| Formula | Space group | Case | Theory | Remark | Result | expt. |
|---|---|---|---|---|---|---|
| scandium lithium silver selenide (Sc4LiAg3Se8) | No. 82 | - | DFT-r2SCAN | - | hole mass (harmonic mean over directions) 0.575 m_e; energy of mixing from ScAgSe2 and ScLiSe2 in the P-421m structure 0.071 meV/atom | - |
| intermetallic NiAg2Al5 | No. 160 | Zn_Ag center (next to 6 Ag and 6 Al), 1 of 8 replaced | DFT-HSE06 | - | density of states within about 0.4 eV of the Fermi level 0.316 states/eV per atom | - |
| wolframite-type MgWO4 | P2/c | Ir substituting for W, 1 in 8 | DFT-r2SCAN | - | substitution energy 7.39 eV | - |
| intermetallic SrNiAl2 | No. 160 | - | DFT-HSE06 | - | density of states within about 0.4 eV of the Fermi level 0.463 states/eV per atom | - |
| rutile TiO2 | P42/mnm | (001) surface, 5.9 Å film | SevenNet-l3i5 (machine-learned potential) | - | surface energy 0.90 J/m2 | TiO2 (rutile, P42/mnm): mean surface energy = 2.2 J/m² (surface enthalpy) |
| platinum boride (Pt2B) | No. 194 | Br_B center, 1 of 8 replaced | DFT-PBEsol | - | substitution energy 4.33 eV | - |
| Tl3AsO4 (thallous arsenate) | No. 173 | - | MACE-MPA-0 (machine-learned potential) | - | energy of formation -1.22 eV/atom | - |
| hexagonal close-packed aluminium | - | Nb_Al center, 3.12% Nb doping | DFT-r2SCAN | doubtful: the k-mesh, or the interpolation on it, may be too coarse | density of states within about 0.4 eV of the Fermi level 0.353 states/eV per atom | - |
| intermetallic Ca3Ni2Sn4 | No. 12 | - | OFR2 | - | density of states within about 0.4 eV of the Fermi level 0.534 states/eV per atom | - |
| magnesium zinc titanium oxide (MgZnTi2O6) | No. 146 | - | DFT-PBEsol | - | volume 10.2 Å³/atom | - |
| (110)-oriented intermetallic Zr3Co2Ga4 surface | No. 12 | 14.9 Å thick film | DFT-HSE06 | - | computed band gap 0.00 eV | - |
| Hg3STe2 | No. 8 | neutral V_S center, 36 atoms/cell | rSCAN | - | computed widest gap near the Fermi level 0.426 eV; computed gap between filled and empty levels 0.426 eV | - |
| K8CaSe9 | P1 | close pair | N12 | doubtful: it includes the strain energy of another functional's geometry | interaction energy of the pair (negative for attraction) 0.047 eV | - |
| (001)-oriented ScSbO4 surface | No. 14 | 5.3 Å thick film | DFT-HSE06 | - | computed band gap 3.97 eV | - |
| cobalt gallium germanide (CoGaGe) | No. 62 | - | DFT-PBEsol | - | density of states within about 0.4 eV of the Fermi level 0.581 states/eV per atom | - |
| manganese titanium sulfide (Mn2TiS4) | No. 8 | - | DFT-r2SCAN | - | density of states within about 0.2 eV of the Fermi level 0.269 states/eV per atom; spin polarisation near the Fermi level 58.87 %; largest spin moment on one atom 4.358 μB | - |